{"compound": "CuNiO2", "space_group": "I4122, #98", "system": "under biaxial strain of +1% in the (100) plane", "method": "DFT (PBEsol)", "density of states within about 0.2 eV of the Fermi level [states/eV per atom]": 0.673, "energy relative to the unstrained cell [meV/atom]": 1.292, "mean in-plane stress, positive in tension [GPa]": 2.039}
{"compound": "Ba2SrTlO", "space_group": "P4/mmm, #123", "method": "HSEsol", "density of states within about 0.2 eV of the Fermi level [states/eV per atom]": 0.507, "shear modulus (Hill average) [GPa]": 22.32, "Young's modulus (Hill average) [GPa]": 55.86, "elastic constant C11 [GPa]": 61.72, "elastic constant C12 [GPa]": 11.96, "elastic constant C13 [GPa]": 32.15}